First-principles data

γ-Y₂Si₂O₇, (0 1 0) surface plane, 10.8 Å film | HSE06@PBE | ionization potential: 7.70 eV
InGa2Sn3 (I-4m2) | r²SCAN | volume: 24.6 Å³ per atom
Sb₂OS₂ (C2/m, No. 12), 2D slab, 1 layer | optB88-vdW | electron affinity: 3.56 eV
MgCdSn2O6 (R3) | HSE06@PBE | calculated widest gap near the Fermi level: 3.334 eV | calculated gap between filled and empty levels: 3.334 eV
TaAsP (C2/m, No. 12), (1 1 0) surface plane, 12.3 Å film | HSEsol | work function: 5.14 eV
BiSbTe₃, neutral point defect V_{Te} (next to 2 Bi and 1 Sb) in a sheet, 20-atom cell, from the pure elements | PBEsol | formation energy: 1.24 eV
CuGaAl (F4̄3m, No. 216), (1 1 0) surface plane, 12.2 Å film | LDA (remark: doubtful: it includes the strain energy of another functional's geometry) | surface energy: 1.36 J/m²
Cd₃MgZn₂O₆ (P31m, No. 157), (101̄0) surface plane, 5.1 Å film | LDA | electron affinity: 4.56 eV
LaGaSc₂O₆ (R3, No. 146), neutral point defect Oᵢ, 40-atom cell, from the pure elements | r²SCAN (remark: doubtful: it includes the strain energy of another functional's geometry) | formation energy: 0.96 eV
VW3Ge2Si6 (C2/m) | PET-OMAD-S (machine-learned potential) (remark: without LO-TO splitting) | highest zone-center phonon frequency: 398 cm⁻¹
face-centered cubic Mg, neutral point defect V_{Mg}, 36-atom cell | PBEsol | density of states within about 0.4 eV of the Fermi level: 0.467 states/eV per atom
Ti₂CO (R3̄m, No. 166), neutral point defect V_{C}, 28-atom cell | PBEsol | mean outward shift of the defect site's first shell of neighbours: 0.085 Å | largest shift of a host atom: 0.089 Å
Al₃AsSb₂ (P3m1, No. 156), point defect Si_{Sb} (site 4 of 4), 6.25% Si | PBE (remark: doubtful) | net spin moment of the cell: 0.349 μB | largest spin moment on one atom: 0.042 μB
CdNiTiTe₄, neutral point defect Cd_{Te} (next to 3 Ni and 3 Ti) in a sheet, 28-atom cell, from the pure elements | PBE | formation energy: 1.03 eV
L12 MnNi₃ (Pm3̄m, No. 221), (1 1 1) surface plane, 8.1 Å film | PBEsol | density of states within about 0.2 eV of the Fermi level: 1.215 states/eV per atom | spin polarisation near the Fermi level: -14.23 % | largest spin moment on one atom: 3.519 μB
AuGaAl (I4̄m2, No. 119), point defect Li_{Ga}, under +4.5% of biaxial strain in the (001) plane, 1 in 8 | PBEsol | density of states within about 0.4 eV of the Fermi level: 0.329 states/eV per atom